Computed values

Within vdW-DF2, CH3COOH* on bare NiAl(110) (non-dissociative adsorption, θ = 1.08 nm⁻²) (remark: at best metastable, as a reacted form is lower in r2SCAN+rVV10) is found to have a length of the shortest adsorbate-to-surface O-Al bond of 2.01 Å.
OH on oxygen-covered, Al-terminated θ-CuAl2(001) (O coverage 13.7 nm⁻²) (lateral cell area: 1.46 nm²) was studied in rev-vdW-DF2 (remark: the surface itself rearranges; the layer rearranges into a lower form than its reference; the layer has a lower arrangement that the search missed; may include a further rebuilding of the surface), where its d(O_ads–Al_surf), shortest equals 1.90 Å and its oxygen–hydrogen bond length in the adsorbate equals 0.97 Å.
Within rev-vdW-DF2, OH(ads) on Al3Sc(111) with Al/Sc termination is found to have a d(O_ads–Al_surf), shortest of 2.03 Å, a d(O_ads–Sc_surf), shortest of 2.19 Å and an oxygen–hydrogen bond length in the adsorbate of 0.98 Å.
Within rev-vdW-DF2, Al-terminated Al3Ti(110) with an adsorbed O atom is found to have a d(O_ads–Al_surf), shortest of 1.79 Å and a d(O_ads–Ti_surf), shortest of 2.15 Å.